Calculated properties

compound	system	theory	shortest bond from adsorbate Ta to surface Cu [Å]
TaCl5 adsorbed on bare Cu(100)	coverage 0.99 per nm², intact	rev-vdW-DF2	2.86